DFT results

At the r²SCAN level, TaV5Ni2 in P-4m2 shows a density of 8.743 g/cm³, a mean distance to the nearest neighbour of 2.417 Å, a lattice constant a of 4.690 Å, a lattice constant c of 4.775 Å, a mean distance from Ta to its 14 nearest neighbours of 2.750 Å and a mean distance from V to its 14 nearest neighbours of 2.740 Å. At the r²SCAN level, WCrV2 in #44 shows a density of 10.44 g/cm³, a mean distance to the nearest neighbour of 2.563 Å, a mean distance from V to its 8 nearest neighbours of 2.604 Å and a mean distance from Cr to its 8 nearest neighbours of 2.572 Å. According to r²SCAN, Pt6PdNiGe4 in #6 has a density of 14.70 g/cm³, a mean distance to the nearest neighbour of 2.431 Å, a lattice constant a of 6.584 Å, a lattice constant b of 3.585 Å, a lattice constant c of 7.787 Å and a β of the conventional cell of 91.25 °. At the r²SCAN level, ordered Sn0.75Si0.25O2 in #115 shows a density of 2.804 g/cm³, a mean distance to the nearest neighbour of 1.783 Å, a lattice constant a of 5.943 Å, a lattice constant c of 8.589 Å, a mean distance from Si to its 4 nearest neighbours of 1.618 Å and a mean distance from Sn to its 4 nearest neighbours of 1.908 Å. At the GGA-PBEsol level, Bi2Sn2Ca in #11 shows a density of 8.099 g/cm³, a mean distance to the nearest neighbour of 3.273 Å and a mean distance from Bi to its 12 nearest neighbours of 3.495 Å. At the GGA-PBEsol level, PdCu4O8 in #216 shows a density of 5.695 g/cm³, a mean distance to the nearest neighbour of 1.954 Å, a lattice constant a of 8.291 Å, a mean distance from Cu to its 4 nearest neighbours of 1.947 Å and a mean distance from Pd to its 4 nearest neighbours of 1.998 Å. According to r²SCAN, GaInAg2Au8 in #12 has a density of 15.49 g/cm³, a mean distance to the nearest neighbour of 2.825 Å, a lattice constant a of 8.369 Å, a lattice constant b of 8.569 Å, a lattice constant c of 6.261 Å and a β of the conventional cell of 109.4 °. At the HSE level, CsRb3Tl2Cl10 in Pmm2 shows a density of 3.277 g/cm³, a mean distance to the nearest neighbour of 2.768 Å, a lattice constant a of 7.816 Å, a lattice constant b of 7.805 Å, a lattice constant c of 9.575 Å and a mean distance from Cs to its 10 nearest neighbours of 3.752 Å.